Simulation summary

Calculations on CsRbCaH4 [Cmcm] with PBEsol yield a calculated energy gap of 2.9 eV.
Calculations on VNi5 [Cmmm] with SCAN+rVV10 yield a N(E) within ~0.4 eV of E_F of 1.072 states/eV per atom.
Calculations on ScSbSe2S [Pm] with r2SCAN+D3(BJ) yield a ΔH_f of -1.2 eV/atom.
With PBEsol, we obtain for the (0 1 0) facet of Ba4Ag2O [P21/m] (film 11.7 angstroms in thickness) an E_surf of 0.4 J/m².
With LDA, we obtain for the (1 0 1) facet of MgIn2Se4 [I-42m] (film 20.7 angstroms in thickness) an ionization potential (IP) of 6.1 eV.
Calculations on Zr3AlC [Cmcm] with PET-OMat-S (machine-learned potential) yield a Hill shear modulus of 73.86 GPa, a Young's modulus (Voigt–Reuss–Hill average) of 184.2 GPa, a Poisson's ratio ν_H in the Hill approximation of 0.247, an aggregate compressional wave velocity V_P of 6.195 km/s, a v_t (polycrystal) of 3.590 km/s and a Debye temperature Θ_D from the average sound velocity of 451.6 K.
Calculations on the (11-20) facet of LaSc2NO2 [P-3m1] (film 8.0 angstroms in thickness) with HSE06 (remark: doubtful: it includes the strain energy of another functional's geometry) yield an E_surf of 1.9 J/m².
With r2SCAN, we obtain for Sr4MoWO8 [Cmmm] a magnetization M of 0.1 μ_B/atom.